- Zn₄Ge₅As₆Te (#216): r2SCAN ΔE vs. competing phases 39 meV per atom, density of states at the Fermi level 0.01 per eV per atom
- Sr₃PbPoTe₃ (#221): r2SCAN+rVV10 (remark: with spin-orbit coupling) ΔE vs. competing phases 56 meV per atom
- NbCr₂C₂ (#164): r2SCAN ΔE vs. competing phases 10 meV per atom, density of states at the Fermi level 0.31 per eV per atom
- Al3C2N (Cm): r2SCAN ΔE vs. competing phases 89 meV per atom, E_coh 5.72 eV per atom